Calculated properties

V<sub>0.75</sub>Ti<sub>0.25</sub>Au<sub>4</sub> (I4/m), randomly substituted solid solution; r2SCAN; average Ti–Au nearest-neighbor distance: 2.87 Å; average V–Au nearest-neighbor distance: 2.87 Å
CaV0.75Al1.25O4 (Pnma), random alloy; r²SCAN+U; average V–O nearest-neighbor distance: 2.03 Å; average Al–O nearest-neighbor distance: 1.95 Å
Zn0.75Cu0.25WO4 (P2/c), random alloy; r2SCAN; average Zn–O nearest-neighbor distance: 2.11 Å; average Cu–O nearest-neighbor distance: 2.09 Å
Rh<sub>0.067</sub>Al<sub>0.933</sub>P (F-43m), randomly substituted solid solution; r2SCAN; average Al–P nearest-neighbor distance: 2.37 Å; average Rh–P nearest-neighbor distance: 2.29 Å
LaLu0.125Sc0.875O3 (Pnma), random alloy; r2SCAN; average Lu–O nearest-neighbor distance: 2.18 Å; average Sc–O nearest-neighbor distance: 2.11 Å
Ti<sub>2</sub>In<sub>0.75</sub>Al<sub>0.25</sub>N (P6<sub>3</sub>/mmc), randomly substituted solid solution; r2SCAN; average Ti–In nearest-neighbor distance: 2.95 Å; average Ti–Al nearest-neighbor distance: 2.91 Å; ⟨d<sub>NN</sub>(In–In)⟩: 3.06 Å; average In–Al nearest-neighbor distance: 3.03 Å; ⟨d<sub>NN</sub>(Al–Al)⟩: 2.98 Å
Ru<sub>1.125</sub>Ta<sub>1.875</sub>N<sub>5</sub> (Cmcm), randomly substituted solid solution; r2SCAN (remark: One of its two starts of the spins gave no result, and may have been far lower, so its energies are only upper limits); average Ta–N nearest-neighbor distance: 2.09 Å; average Ru–N nearest-neighbor distance: 2.06 Å
PbSe<sub>0.371</sub>Te<sub>0.629</sub> (Fm-3m), randomly substituted solid solution; r²SCAN+rVV10; average Pb–Te nearest-neighbor distance: 3.22 Å; average Pb–Se nearest-neighbor distance: 3.11 Å
Y<sub>0.5</sub>Gd<sub>1.5</sub>BiO<sub>2</sub> (I4/mmm), randomly substituted solid solution; r2SCAN; average Gd–O nearest-neighbor distance: 2.26 Å; average Y–O nearest-neighbor distance: 2.23 Å
Ta<sub>0.5</sub>W<sub>0.5</sub>S<sub>2</sub> (R3m), randomly substituted solid solution; r²SCAN+rVV10; average W–S nearest-neighbor distance: 2.42 Å; average Ta–S nearest-neighbor distance: 2.45 Å
LaSc<sub>0.75</sub>V<sub>0.25</sub>O<sub>3</sub> (Pnma), randomly substituted solid solution; r²SCAN+U; average V–O nearest-neighbor distance: 2.04 Å; average Sc–O nearest-neighbor distance: 2.10 Å
AgGaTe1.25S0.75 (I-42d), random alloy; r²SCAN+rVV10; average Ag–Te nearest-neighbor distance: 2.78 Å; average Ag–S nearest-neighbor distance: 2.56 Å; average Ga–Te nearest-neighbor distance: 2.61 Å; average Ga–S nearest-neighbor distance: 2.32 Å
ZnS<sub>0.364</sub>Se<sub>0.636</sub> (F-43m), randomly substituted solid solution; r2SCAN; average Zn–Se nearest-neighbor distance: 2.44 Å; average Zn–S nearest-neighbor distance: 2.35 Å
Rh<sub>0.508</sub>Ni<sub>0.492</sub> (Fm-3m), randomly substituted solid solution; r2SCAN; ⟨d<sub>NN</sub>(Ni–Ni)⟩: 2.57 Å; average Ni–Rh nearest-neighbor distance: 2.60 Å; ⟨d<sub>NN</sub>(Rh–Rh)⟩: 2.63 Å
BeSe<sub>0.369</sub>S<sub>0.631</sub> (F-43m), randomly substituted solid solution; r2SCAN; average Be–S nearest-neighbor distance: 2.12 Å; average Be–Se nearest-neighbor distance: 2.21 Å
Cu<sub>2</sub>Hg<sub>0.25</sub>Fe<sub>0.75</sub>SiS<sub>4</sub> (Pmn2<sub>1</sub>), randomly substituted solid solution; r2SCAN; average Hg–S nearest-neighbor distance: 2.55 Å; average Fe–S nearest-neighbor distance: 2.34 Å